{"formula": "Ca₂Al₄Si₅O₁₈", "sg": "Cccm, orthorhombic", "xc": "HSE06", "calculated direct band gap [eV]": 6.52}
{"formula": "In2AsP", "sg": "P-4m2", "xc": "HSE06", "calculated direct band gap [eV]": 0.83, "calculated E_g (with SOC) [eV]": 0.74, "ρ_calc [g/cm^3]": 5.15, "E_hull (compound itself excluded from the hull) [meV per atom]": 7}
{"formula": "CdGa₄P₄S", "sg": "Cm, monoclinic", "xc": "HSE06", "calculated direct band gap [eV]": 2.43, "calculated E_g (with SOC) [eV]": 2.40, "ρ_calc [g/cm^3]": 4.27, "E_hull (compound itself excluded from the hull) [meV per atom]": 35}
{"formula": "WFeSi", "sg": "F-43m", "xc": "HSE06", "calculated direct band gap [eV]": 1.43}
{"formula": "La₂Ti₂SiO₉", "sg": "C2/m, monoclinic", "xc": "HSE06", "calculated direct band gap [eV]": 4.27, "calculated E_g (with SOC) [eV]": 4.25}
{"formula": "SiS2", "sg": "P42/mnm", "xc": "HSE06", "calculated direct band gap [eV]": 0.84}
{"formula": "LiMnCl₃", "sg": "R-3, rhombohedral", "xc": "HSE06", "calculated direct band gap [eV]": 5.24}
{"formula": "CaZr(AsO₄)₂", "sg": "I-4m2, tetragonal", "xc": "HSE06", "calculated direct band gap [eV]": 5.83, "ρ_calc [g/cm^3]": 4.58, "E_hull (compound itself excluded from the hull) [meV per atom]": 23}
{"formula": "wurtzite ZnS", "sg": "P63mc", "xc": "HSE06", "calculated direct band gap [eV]": 3.35, "ρ_calc [g/cm^3]": 4.05, "E_hull (compound itself excluded from the hull) [meV per atom]": -602, "experiment": "band gap = 3.91 eV (2H, 2 K, gap at Gamma), density = 4.09 g/cm³ (wurtzite 2H, X-ray density)"}
{"formula": "Sr₄Os₆O₁₉", "sg": "I23, cubic", "xc": "HSE06", "calculated direct band gap [eV]": 1.23}
{"formula": "calcium metaborate (CaB₂O₄)", "sg": "Pbcn, orthorhombic", "xc": "r²SCAN+rVV10", "calculated direct band gap [eV]": 6.15}
{"formula": "2H-lead(II) iodide", "xc": "HSE06", "calculated direct band gap [eV]": 2.93, "experiment": "band gap = 2.3 eV (hexagonal, 300 K, direct)"}
{"formula": "lanthanum trifluoride (LaF₃)", "sg": "P6₃/mmc, hexagonal", "xc": "HSE06+D3", "calculated direct band gap [eV]": 9.57, "ρ_calc [g/cm^3]": 6.03, "E_hull (compound itself excluded from the hull) [meV per atom]": 21, "experiment": "LaF3 (P-3c1): band gap = 10.0 eV (approximate value), density = 5.9 g/cm³ (293 K)"}
{"formula": "In₂SiO₅", "sg": "Pnnm, orthorhombic", "xc": "HSE06", "calculated direct band gap [eV]": 4.02, "ρ_calc [g/cm^3]": 4.90, "E_hull (compound itself excluded from the hull) [meV per atom]": 52}
{"formula": "MgIn₂SnAs₄", "sg": "I-42m, tetragonal", "xc": "HSEsol", "calculated direct band gap [eV]": 0.89, "calculated E_g (with SOC) [eV]": 0.78, "ρ_calc [g/cm^3]": 5.11, "E_hull (compound itself excluded from the hull) [meV per atom]": 0}
{"formula": "CaY₂Te₄", "sg": "P2/m, monoclinic", "xc": "HSE06", "calculated direct band gap [eV]": 1.28, "ρ_calc [g/cm^3]": 4.97, "E_hull (compound itself excluded from the hull) [meV per atom]": 10}
{"formula": "KNd₂NbO₆", "sg": "C2/m, monoclinic", "xc": "HSE06", "remark": "4f levels left out", "calculated direct band gap [eV]": 5.26}
{"formula": "K₃DyNb₂O₈", "sg": "P-3m1, trigonal", "xc": "HSE06", "remark": "4f levels left out", "calculated direct band gap [eV]": 6.01}
{"formula": "Tm2TeO6", "sg": "P42/mnm", "xc": "HSE06", "remark": "4f levels left out", "calculated direct band gap [eV]": 4.69, "calculated E_g (with SOC) [eV]": 4.69}
{"formula": "Mg₃Ga₂S₆", "sg": "R3, rhombohedral", "xc": "HSE06", "calculated direct band gap [eV]": 3.25}
{"formula": "AgPS₃", "sg": "C2/m, monoclinic", "xc": "HSE06", "calculated direct band gap [eV]": 2.63}
{"formula": "BaCaDy₄O₈", "sg": "Pmc2₁, orthorhombic", "xc": "PBE0", "remark": "4f levels left out", "calculated direct band gap [eV]": 5.68, "calculated E_g (with SOC) [eV]": 5.67}
{"formula": "AuSc₃O₆", "sg": "P-1, triclinic", "xc": "HSE06", "calculated direct band gap [eV]": 3.71, "calculated E_g (with SOC) [eV]": 3.61, "ρ_calc [g/cm^3]": 6.22, "E_hull (compound itself excluded from the hull) [meV per atom]": 39}
{"formula": "CrSiS3", "sg": "R-3", "xc": "HSE06", "calculated direct band gap [eV]": 2.52}